Computed values

* baddeleyite (zirconia), pair made of Zr-site Si and Zr-site Ca: HSE06 metastable (2-/1-) thermodynamic transition level above the valence band edge 1.25 eV, metastable (2-/1-) thermodynamic transition level below the conduction band edge 3.96 eV
* HfO2 in Pca21, Mg on Hf's site next to Mg on Hf's site: HSE06 (remark: Mg_Hf–Mg_Hf(-4) may not be converged) metastable (4-/3-) thermodynamic transition level above the valence band edge 1.83 eV, metastable (4-/3-) thermodynamic transition level below the conduction band edge 4.25 eV
* HfZrO4 (HZO) in Pc, #7, pair made of Zr-site Y and Zr-site Y, alloy with ordered site occupancy: HSE06 metastable (1-/0) thermodynamic transition level above the valence band edge 1.32 eV, metastable (1-/0) thermodynamic transition level below the conduction band edge 4.26 eV, metastable (2-/1-) thermodynamic transition level above the valence band edge 0.76 eV, metastable (2-/1-) thermodynamic transition level below the conduction band edge 4.82 eV
* alpha-gallium nitride, pair made of a N vacancy and Ga-site Si: r2SCAN metastable (2+/3+) thermodynamic transition level above the valence band edge -0.38 eV
* alpha-alumina, pair made of Al-site Ge and Al-site C: r2SCAN metastable (1-/0) thermodynamic transition level above the valence band edge 4.65 eV